DFT results

CdCrO3(SO4) (space group P21) / LDA / net spin moment 0.00 μB per atom
La2IBr2 (space group C2/m) / r²SCAN+rVV10 / density ρ 5.23 g/cm^3 / ΔE vs. competing phases 47 meV atom⁻¹ / cohesive energy (E_coh) 4.29 eV/atom
PdCu2Au2 (space group I4/mmm, No. 139) / r²SCAN / modulus of rigidity (G) 32 GPa / Young's modulus 91 GPa
Ca2AsI (space group R-3m, No. 166) / HSEsol / theoretical direct band gap 2.52 eV / theoretical Eg (with SOC) 2.03 eV / density ρ 3.88 g/cm^3 / ΔE vs. competing phases -36 meV atom⁻¹